Calculated properties

Within a mean-field microkinetic model on rev-vdW-DF2 (worse than guessing on published processes), thermal TiSi2 ALD with Ti(CH3)Cl3 in the first half-cycle and SiH4 in the second, on the Si termination of C49-TiSi2(021) (a < c < b) (doses: 10 Pa for 2 s then 100 Pa for 10 s, with 5 s purges) (remark: this model missed its lab check; the model has no sink for the precursor's carbon, so any that stays limits growth; no growth of TiSi2, with solid SiC favoured; that may be false, as this functional puts deposition too far uphill) is found to have a net Si growth per cycle (300 °C) of 0.00 atoms/nm², a net Ti growth per cycle (300 °C) of 0.00 atoms/nm², a net Si growth per cycle (400 °C) of 0.00 atoms/nm² and a net Ti growth per cycle (400 °C) of 0.00 atoms/nm².

a shorted capacitor of tetragonal (P4mm) PbZr0.5Ti0.5O3 (001) between Rh(001) electrodes (16 cation planes thick, ending in (Zr,Ti)O2 below and PbO above, ordered alloy, fcc Rh strained to fit the film, single domain, polarized toward the top interface) was studied in PBEsol on r²SCAN+rVV10 geometries (remark: not checked against measurements; the electrode is strained by up to 6.0%), where its out-of-plane electric field in the film (negative if it opposes the polarization) equals -0.7 MV/cm.

Within GGA-PBEsol, the band of the Si-O stretch of OH bonded to Hf and Si (one mode per cell) at the reacting site after the step O-H* + HfI4 → O-HfI3* + HI on α-cristobalite SiO2(101) surface with 4.9 single silanol groups per nm² (supercell cross-section 1.6 nm²) (remark: the product may have lower forms) is found to have a mean length of the stretching bonds of 1.689 Å.

C on Sb's site at the intrinsic stacking fault on (111) in cubic AlSb (F-43m, cubic) (charge state -1, relative to its bulk site on the lower-energy side of the polar fault) was studied in PBEsol on rescaled r²SCAN geometries (VASP) (remark: not checked against measurements; uncertain by about 0.005 eV from the potential step across the fault), where its site energy (0.5 Å from the fault's middle towards the anion face, in hexagonal stacking) equals 0.034 eV, its site energy (3.1 Å from the fault's middle towards the cation face, in hexagonal stacking) equals 0.027 eV and its site energy (4.0 Å from the fault's middle towards the anion face, in cubic stacking) equals 0.012 eV.

Within RPBE on r²SCAN geometries, the recoil ejection of TiF from the surface of (100)-oriented TiN with 8.4 × 10¹⁴ fluorine atoms/cm² added to its bare surface (whole TiF group kicked along the outward surface normal, 5 Ti–N bonds to the surface, group's Ti atom 1.77 Å below the topmost atom, 0.71 nm² cell, 0 K) (remark: not checked against measurements) is found to have a frozen-atom removal energy (to take neutral TiF far away with every atom frozen) of 7.37 eV.

Within HSE, a palladium atom occupying a silicon lattice site (Pd_Si) in tetragonal ZrSiO4 (I41/amd, tetragonal) is found to have an emission width at 300 K (hole capture at charge -2) of 0.67 eV.

Dissolved Mg in Ru2Al3 (I4/mmm) (rich limits set by the pure elements or spontaneous vacancies, ignoring other compounds) was studied in optB86b-vdW on r²SCAN geometries (remark: the same calculation in r2SCAN missed its lab check; this route is in doubt), where its equilibrium activation energy of diffusion by Ru vacancies, from its most stable site (Ru-rich) equals 6.84 eV, its equilibrium activation energy of diffusion by Al vacancies, from its most stable site (Ru-rich) equals 2.73 eV, its equilibrium activation energy of diffusion by Ru vacancies, from its most stable site (Al-rich) equals 3.42 eV and its equilibrium activation energy of diffusion by Al vacancies, from its most stable site (Al-rich) equals 4.88 eV.

the encounter complex of Ni(CO)3 and PH3 en route to the oxidative-addition product NiH(PH2)(CO)3 in the gas phase (singlet state) was studied in r²SCAN-D4//ωB97X-D3(BJ) (ωB97X-V for some structures) (remark: not checked against measurements), where its enthalpy at 298 K relative to the separated reactants equals -104.0 kJ/mol.

Si on Hf's site next to a vacancy of Hf in HfO2 (Pca21) (charge -4, C1 symmetry, local vibrational mode: the highest of 3, mainly a stretch of O-Si) was studied in RPBE at r²SCAN's lattice (remark: its lab check passed, but had no case like this), where its harmonic wavenumber equals 1041 cm-1.

The etch step CHF3(g) → CHF (on 1 N) + 2 F (each on 1 Si), with the surface's Si-N parted, and Si-N and Si-N formed (CHF3 breaking its C-F bond) on bare β-Si3N4(0001) (1.50 nm² cell) was studied in transition-state theory on r²SCAN+rVV10 (remark: not checked against measurements; the surface is metastable, as it has a lower form), where its log10 of the rate constant of crossing the barrier in s⁻¹ (from the start of the path, 25 °C) equals 10.4, its log10 of the rate constant of crossing the barrier in s⁻¹ (from the start of the path, 250 °C) equals 11.5 and its log10 of the rate constant of crossing the barrier in s⁻¹ (from the start of the path, 600 °C) equals 12.0.

the aqueous cleavage of the Si-O bond of Si-OH at a corner of the cube Si8O12, whose other corners bear H (a cluster model of SiO2) by water (helped by H3PO4) (3 extra explicit H2O, [etchant] = 1 M, associative pathway) was studied in LC-ωPBE-D3(BJ)/SMD//B3LYP-D4 (remark: this method missed its lab check), where its Gibbs energy barrier at 25 °C (largest rise from the reactants or any minimum reached first) equals 78.7 kJ/mol and its log10 of the Eyring rate per bond in s⁻¹ (25 °C, 1 mol/L of etchant) equals -1.0.

Within r²SCAN, a Ga atom (bonded to 4 O at 1.82 to 1.95 Å) in amorphous indium gallium oxide with an atomic In:Ga ratio of 1:1 (non-defective cell, melt-quench realization 8) (remark: such values missed their lab check; a learned potential made the glass) is found to have a quadrupole coupling C_Q of ⁷¹Ga of 14.3 MHz and a field-gradient asymmetry η of 0.77.

A surface Ge atom (bonded to H and 3 Ge; 0.5 Å below the adsorbate-free surface's top heavy atom) beside reacted H2Se (split into HSe (on Ge) and H (on Ge)) on bare Ge(100) p(2×2) surface with tilted dimers (coverage 0.78 × 10¹⁴ cm⁻²) was studied in r²SCAN on r²SCAN+rVV10 geometries (remark: other products may be lower), where its Bader charge of Ge (ground state) equals 0.31 e and its Bader charge of Ge (with the core hole, counting its charge) equals 0.00 e.

A sulfur atom occupying a nitrogen lattice site paired with a lithium atom occupying a gallium lattice site (S_N–Li_Ga) in GaN (μ_tot(q = +1) = 2 μB, μ_tot(q = 0) = 1 μB) was studied in HISS (remark: such values missed their lab check), where its vertical emission energy if radiative (electron capture at charge +1) equals 2.48 eV and its vertical photoionization energy (hole release from charge +1) equals 1.58 eV.

An ordered monolayer of the phosphonic acid C18H39O3P (R-PO(OH)2 → RPO3H* + ½ H2, R = octadecyl) on (0001) face of bare titanium (packing density 3.85 molecules/nm², 2 per supercell) was studied in rev-vdW-DF2 (remark: r2SCAN+rVV10's magnetism here may be an artefact; a packing that reacted further is lower, so the layer may not last; without spin, though the layer may be magnetic), where its number of gauche bonds in the tails equals 0 per cell, its mean number of bonds to the surface equals 4 per molecule and its mean bond length from the molecule's O to the surface's Ti equals 2.23 Å.

A titanium atom occupying a hafnium lattice site paired with a fluorine atom occupying an oxygen lattice site (Ti_Hf–F_O) in ZrHfO4 (Pc, monoclinic) (ordered alloy, ground-state structure in each charge state) was studied in DD-r²SCAN (remark: not checked against measurements), where its lowest principal value of the elastic dipole (positive if it expands the crystal) (charge +1, Fermi level at the valence band top) equals -10.7 eV, its middle principal value of the elastic dipole (positive if it expands the crystal) (charge +1, Fermi level at the valence band top) equals -5.3 eV and its highest principal value of the elastic dipole (positive if it expands the crystal) (charge +1, Fermi level at the valence band top) equals -1.2 eV.